According to DFT (PBE), SnTiPb2O6 (space group I4mm, No. 107) has a reciprocal of the direction-averaged inverse hole effective mass of 0.634 m_e.
At the SCAN level, Ta2BaLi2O7 (space group I4/mmm, No. 139) (+1.5% uniaxial strain parallel to [110]) shows a reciprocal of the direction-averaged inverse hole effective mass of 1.444 m_e.
According to DFT (PBEsol), TiAl2SrO6 (space group P4/mmm, No. 123) has a reciprocal of the direction-averaged inverse hole effective mass of 0.618 m_e.
According to DFT (PBEsol), ordered LiTa0.5Nb0.5O3 (space group R3, No. 146) (biaxially strained by -0.8% in the (0001) plane) has a reciprocal of the direction-averaged inverse hole effective mass of 2.066 m_e, a total energy per atom referenced to zero strain of 1.091 meV atom⁻¹ and a mean in-plane stress σ∥ (positive = tensile) of -1.863 GPa.
At the DFT-LDA level, Al6PAs5 (space group P3m1, No. 156) shows a reciprocal of the direction-averaged inverse hole effective mass of 0.261 m_e.
At the DFT (r2SCAN) level, InYO3 (space group R32, No. 155) (remark: doubtful) shows a reciprocal of the direction-averaged inverse hole effective mass of 2.558 m_e.
At the SCAN level, ordered Si0.75Ge0.25O2 (space group C2, No. 5) (under +3.38% shear between [010] and [001]) shows a reciprocal of the direction-averaged inverse hole effective mass of 2.530 m_e.
According to PBE+D3(BJ), SnC7 (space group P-43m) (on the lattice of GeC7) has a reciprocal of the direction-averaged inverse hole effective mass of 0.378 m_e.
At the DFT (PBEsol) level, ordered YSc0.5In1.5N3 (space group C2, No. 5) (+1.6% uniaxial strain parallel to [001]) (remark: doubtful) shows a reciprocal of the direction-averaged inverse hole effective mass of 0.570 m_e.
At the DFT (PBE) level, Al2ZnS4 (space group Fd-3m, No. 227) shows a reciprocal of the direction-averaged inverse hole effective mass of 0.631 m_e.
At the r²SCAN+rVV10 level, α-PbO (space group P4/nmm, No. 129) shows a reciprocal of the direction-averaged inverse hole effective mass of 2.748 m_e.
At the rev-vdW-DF2 level, Mo4SSeTe6 (space group Pm) (+1.5% uniaxial strain along [010]) (remark: doubtful) shows a reciprocal of the direction-averaged inverse hole effective mass of 1.803 m_e.